DFT results

crystal	symmetry	method	result
MnPtGe	P63/mmc	v2-sregTM	D(E) averaged from about 0.2 eV below to about 0.2 eV above EF 0.526 states/eV per atom; DOS spin polarization near EF -29.60 %; largest atomic spin magnetic moment 3.467 μ_B
Fe5Ge	No. 164	PET-OMat-S (machine-learned potential)	single-crystal elastic constant C44 57.04 GPa; Poisson's ratio (Voigt–Reuss–Hill average) 0.298; longitudinal wave velocity of the polycrystalline aggregate 5.206 km/s; transverse elastic wave velocity in the polycrystal 2.794 km/s; θD from the mean sound velocity 409.3 K